Simulation summary

* W₂Mo₂S₅Te₃ (P3m1, no. 156), neutral tellurium monovacancy (site 1 of 3), 48-atom host supercell: r²SCAN+rVV10 mean outward shift of the defect site's first shell of neighbours -0.091 Å, largest shift of a host atom 0.122 Å
* CrFe₄Rh (F4̄3m, no. 216), neutral chromium antisite on the iron site, 24-atom host supercell: DFT (r2SCAN) (remark: doubtful) mean outward shift of the defect site's first shell of neighbours 0.003 Å, largest shift of a host atom 0.035 Å
* SrMg6Au4 (P-6m2), neutral Au vacancy (9-fold site), 33-atom cell: DFT (r2SCAN) mean outward shift of the defect site's first shell of neighbours -0.002 Å, largest shift of a host atom 0.041 Å
* In₃Al₅P₈ (R3m, no. 160), neutral phosphorus monovacancy (site 6 of 8), 48-atom host supercell: DFT (r2SCAN) mean outward shift of the defect site's first shell of neighbours -0.118 Å, largest shift of a host atom 0.479 Å